DFT results

1. orthorhombic Rb3Y4Cu6O4I13 (space group Pmma): HSE06 calculated least direct gap 3.41 eV, calculated band gap with spin-orbit coupling 3.23 eV
2. InAlN2 (space group I-42d), Zr on Al's site: derived from HSE06, and from a hydrogen-like model (on r²SCAN+rVV10's band mass), and from the study of a defect (r²SCAN+rVV10, against HSE06's band edges) formation energy of ionised Zr at the conduction-band bottom 1.39 eV
3. monoclinic Sr3PoO6 (space group P2_1/c): HSE06 calculated least direct gap 3.75 eV
4. Sn6SiO8 (space group F-43m): r²SCAN calculated band gap 1.76 eV
5. monoclinic MnAlSi (space group C2/c): r²SCAN volume 11.9 Å³/atom
6. trigonal Au2Ti7N6 (space group P-3m1): PBEsol density 8.32 g/cm³, energy above competing phases 17 meV/atom, states at Fermi level 0.53 per eV per atom
7. rhombohedral MnCoAl2 (space group R-3m): r²SCAN (remark: the magnetic order is undecided) net moment 0.43 μB/atom
8. orthorhombic PtTiO4 (space group Cmmm): r²SCAN density 7.96 g/cm³, energy above competing phases 14 meV/atom, cohesive energy 5.58 eV/atom
9. triclinic Cu2Nb4O11 (space group P1): r²SCAN volume 12.4 Å³/atom
10. Sr3GeO (space group Pnma): r²SCAN+rVV10 density 4.58 g/cm³, energy above competing phases -22 meV/atom, cohesive energy 4.18 eV/atom
11. monoclinic GaAlO3 (space group C2/m), (100) surface: r²SCAN ionization energy 7.11 eV
12. monoclinic K3AgSn2O6 (space group P2_1): r²SCAN bulk modulus 36 GPa
13. C11b niobium disilicide (space group I4/mmm), (110) surface plane: r²SCAN work function 3.89 eV; vs lab value: NbSi2 (P6222): work function = 4.34 eV
14. rhombohedral ordered In0.8Ga0.2As (space group R3m): the study of doping limits (r²SCAN+rVV10, against HSE06's band edges) p-type doping limit above the valence-band top -0.73 eV, n-type doping limit below the conduction-band bottom -1.17 eV
15. HfMo2O8 (space group P-31c): r²SCAN+rVV10 shear modulus 19 GPa, Young's modulus 49 GPa
16. La2GeS (space group R-3m): r²SCAN density 5.55 g/cm³, energy above competing phases 35 meV/atom, cohesive energy 5.39 eV/atom, states at Fermi level 0.21 per eV per atom
17. orthorhombic Mo3Ga2B4 (space group Immm), neutral Ga vacancy (VGa), μ_Ga at the Ga-rich limit: r²SCAN defect formation energy -0.11 eV
18. LiTa(BO3)2 (space group R-3): r²SCAN+U density 5.16 g/cm³, energy above competing phases 61 meV/atom
19. tetragonal ordered Ba0.5Sr0.5Sc3TiOs3Sb (space group P4mm): r²SCAN resistivity at 300 K of a square wire 8 nm wide in r2SCAN 44.9 μΩ cm
20. orthorhombic Pd3S (space group Cmcm): r²SCAN net moment 0.00 μB/atom
21. rhombohedral Sc5Nb6N12 (space group R-3m), (0001) surface plane: r²SCAN work function 6.24 eV
22. hexagonal Ca3Sc8In3S16 (space group P6_3/mmc), (10-10) surface plane: r²SCAN+rVV10 surface energy 0.81 J/m2
23. orthorhombic Ca4Cr3VO16 (space group C222): r²SCAN+U energy of formation -2.46 eV/atom
24. triclinic Na20Ag4Ge7TeSe28 (space group P1): HSEsol net moment 0.00 μB/atom
25. Na2Ba2O3 (space group R-3m), (0001) surface: band alignment in G0W0 (on r²SCAN's bands) (remark: about 0.6 eV more on a face of like energy) ionisation energy by G0W0 at the most stable face 3.94 eV, electron affinity by G0W0 -0.81 eV
26. tetragonal Sc2Rh3Bi2 (space group P4/mmm): r²SCAN volume 21.1 Å³/atom
27. β-gold monoselenide, start: HSE06: G₀W₀@HSE06 least direct gap by G0W0 from HSE06 1.51 eV, excess of the least direct gap over the band gap by G0W0 from HSE06 1.09 eV
28. orthorhombic BaAcSiO3N (space group Pnma), (101) surface plane: r²SCAN surface energy 0.85 J/m2
29. monoclinic CoFe5N6 (space group C2), (10-2) surface plane: r²SCAN work function 4.63 eV
30. GaO (space group Pnnm), (100) surface, on: cation: r²SCAN adsorption energy of NH3 on a metal or metalloid ion -1.18 eV
31. monoclinic Ni2BeSi (space group P2_1): r²SCAN, harmonic lowest optical phonon at Γ (negative if imaginary) by r2SCAN 179 cm⁻¹, highest phonon at Γ without the LO shift by r2SCAN 530 cm⁻¹, lowest phonon among the waves that double the cell (negative if imaginary) by r2SCAN 125 cm⁻¹, most imaginary phonon (negative, or 0 if there is none) by r2SCAN 0 cm⁻¹, top of the phonon spectrum by r2SCAN 546 cm⁻¹, mean phonon frequency by r2SCAN 303 cm⁻¹
32. monoclinic Zr8Ga3C6 (space group P2/m): r²SCAN net moment 0.00 μB/atom